compound; method; remark; adsorption free energy in the harmonic approximation at 200 °C and 10 Pa [eV]; adsorption free energy in the harmonic approximation at 300 °C and 10 Pa [eV]; adsorption free energy in the harmonic approximation at 400 °C and 10 Pa [eV]
Al(C₂H₅)F₂ on Al/Ru-terminated RuAl(110); optB88-vdW//rev-vdW-DF2; the same calculation in rev-vdW-DF2 missed its lab check on binding energies; -0.39; -0.10; 0.19
Al(C₂H₅)Br₂ adsorbed on Al-terminated D023-ZrAl₃(110); r2SCAN+rVV10//rev-vdW-DF2; the same calculation in rev-vdW-DF2 missed its lab check on binding energies; -0.82; -0.54; -0.27
AlCp adsorbed on Al-terminated Ni2Al3(10-11); RPBE//rev-vdW-DF2; the same calculation in rev-vdW-DF2 missed its lab check on binding energies; -0.15; 0.09; 0.32